Simulation summary

| crystal | space group | functional | unit cell dimension a [Å] | cell length c [Å] | mass per unit volume [g/cm^3] | average nearest-neighbour interatomic distance [Å] | Hf–neighbour distance averaged over the 6 closest atoms [Å] | experiment |
|---|---|---|---|---|---|---|---|---|
| 1T-HfS2 | P-3m1 | r²SCAN+D3(BJ) | 3.629 | 5.878 | 6.008 | 2.540 | 2.540 | a = 3.63 Å (1T), density 6.03 g/cm³ |